DFT results

| Crystal | Symmetry | Theory | Result |
|---|---|---|---|
| tetragonal Hg3BeSe4 | I-42m | Boltzmann equation in r²SCAN | mean width of the phonons, as a share of their frequency, at 300 K by the Boltzmann equation in r2SCAN 8.46 % |
| Ti2Ni2In | P42/mnm | r2SCAN | density 7.40 g/cm³; energy above competing phases -68 meV/atom; cohesive energy 4.66 eV/atom; states at Fermi level 0.63 per eV per atom |
| rhombohedral LiLa2FeO6 | R-3 | r2SCAN | magnetic moment 0.00 μB/atom |
| Γ-Fe4Zn9 | - | r2SCAN | mean ε2 of the transitions between bands from 800 to 2500 nm 38.3; mean absorption of a small sphere in water from 700 to 1350 nm 3.59 μm² per μm³; mean absorption of a small sphere in water from 400 to 700 nm 13.4 μm² per μm³ |